Simulation summary

1. AgF2H [R-3m, rhombohedral]: DFT-PBEsol volume 13.8 A^3/atom
2. ZnIr4La2Ge3 [P-4m2, tetragonal], Ga_Zn defect, 1 of 4 replaced: DFT-r2SCAN energy of substitution -0.48 eV